Simulation summary

At the PBEsol level, the band of the Si-O stretch of OH bonded to Si (mixed with the motion of the slab's own bonds; the lower in wavenumber of 2 such; 2 modes per cell) at the reacting site after the step O-H* + Si(nPr)(OMe)3 → O-Si(nPr)(OMe)2* + MeOH on Q³ α-cristobalite SiO₂(101) surface (4.9 SiOH nm⁻²) (computational cell 1.6 nm² in area) (remark: not checked against measurements; the product may have lower forms; rough, from few k-points) shows an IR band intensity per simulation cell (sum over both field directions parallel to the surface) of 120 km/mol.